Calculated properties

We ran HSE06 ΔSCF on r2SCAN+rVV10 geometries on a C atom (in C10H24MoN3; bonded to N and 3 C; one of 2 alike) of the adsorbed product of the step O-H* + Mo(NtBu)2(NMe2)2 → O-Mo(NtBu)2(NMe2)* + HNMe2 on hydroxylated α-cristobalite SiO₂(101) (single silanols, 4.9 OH/nm²) (coverage = 0.61/nm2) (remark: its lab check passed, but had no case like this; the product may have lower forms) and found that its C 1s XPS peak position on a binding-energy scale zeroed at the adsorbate-free surface's vacuum level and calibrated with one measured line is 291.34 eV.